First-principles data

1. rhombohedral Zr4NbCN4 (R3m), biaxially strained by +3.6% in the (0001) plane: BEEF-vdW (remark: doubtful: the k-mesh, or the interpolation on it, may be too coarse) average DOS within approximately ±0.2 eV of the Fermi level 0.363 states/eV per atom
2. monoclinic Sc4SSe5 (C2/m), ε_[100] = +1.6%, uniaxial: r2SCAN meta-GGA average DOS within approximately ±0.2 eV of the Fermi level 0.062 states/eV per atom, strain energy per atom 1.727 meV atom⁻¹, stress along the uniaxial loading direction (positive for tension) 1.474 GPa